formula	space group	system	functional	remark	result
h-BN	P6<sub>3</sub>/mmc, No. 194	B-on-N antisite (B<sub>N</sub>), charge +1, S = 1/2, close to C1 site symmetry, experimental lattice parameters	hybrid DFT (HSE06)	the state is in doubt	total spin population on the B atoms 0.79 electrons; total spin population on the N atoms 0.21 electrons
MgO	Fm-3m	B on Mg's site next to Sc on Mg's site, charge +1, spin 1/2, about Cs symmetry	r²SCAN on HSE06 geometries	-	total spin population on the B atoms 0.66 electrons; total spin population on the Mg atoms 0.05 electrons; total spin population on the O atoms 0.29 electrons; total spin population on the Sc atoms 0.00 electrons
Si2N2O	Cmc21	B on Si's site next to F on O's site, charge -1, spin 1/2, about C1 symmetry	hybrid DFT (HSE06)	this charge is never the stable one	total spin population on the B atoms 0.02 electrons; total spin population on the F atoms 0.12 electrons; total spin population on the N atoms 0.22 electrons; total spin population on the O atoms 0.04 electrons; total spin population on the Si atoms 0.60 electrons
zinc-blende SiGe	F-43m	B on Si's site next to interstitial F, an ordered alloy, charge -1, spin 1/2, about C3v symmetry	DD-PBE0 on HSE06 geometries	this charge is never the stable one; probably depends on the cell's size	total spin population on the B atoms 0.01 electrons; total spin population on the F atoms 0.03 electrons; total spin population on the Ge atoms 0.56 electrons; total spin population on the Si atoms 0.41 electrons